First-principles data

Task: estimate the PBEsol ΔSCF on r2SCAN+rVV10 geometries result for a surface Mo atom (bonded to 10 Mo, and to C and Co of the adsorbate; level with the adsorbate-free surface's top heavy atom) beside the adsorbed product of the step CoCp(CO)2 → Co(C5H5)(CO)* + CO* on Mo(110) (clean surface) (surface coverage 0.89 nm⁻²) (remark: its lab check passed, but had no case like this; the product may have lower forms).
Answer: Mo 3d5/2 core-electron binding energy (CEBE) from EF on a scale anchored to one measured line 227.83 eV and Mo 3d5/2 CLS relative to the substrate component -0.07 eV